r²SCAN+rVV10 predicts that a free-standing (010) film of 6 cation layers cut from antipolar orthorhombic (Pbca) HfO2 (indexed on a 10.0 × 5.2 × 5.0 Å cell, with 2 HF taken up on each face per 50 Å² cell) (remark: not checked against measurements) has an average metal–fluorine bond distance for surface F bonded to 2 cations of 2.13 angstrom, an avg. Bader charge of surface F (CN = 2) of -0.76 e, an average metal–oxygen bond distance for surface O bonded to 2 cations of 1.98 angstrom, an avg. Bader charge of surface O (CN = 2) of -1.26 e, an average metal–oxygen bond distance for surface O bonded to 3 cations of 2.10 angstrom and an avg. Bader charge of surface O (CN = 3) of -1.33 e.